Computed values

CsScVBr6 in P312
functional: r2SCAN+U+rVV10
volume: 36.2 Å³ per atom

Co3Ti2 in I4/mmm, no. 139
functional: DFT-r2SCAN
electrons per atom (filled shells, Ti 3d): 3.0
band centre from the Fermi level (filled shells, Ti 3d): -2.37 eV
electrons per atom (filled shells, Co 3d): 7.8
band centre from the Fermi level (filled shells, Co 3d): -2.68 eV

ScDySb in P4/nmm, no. 129
functional: r2SCAN+rVV10
permittivity at 633 nm (ε1): 4.7
permittivity at 633 nm (ε2): 11

Li2Sn5 in P4/mbm
functional: DFT-r2SCAN
states at the Fermi level: 0.38 per eV per atom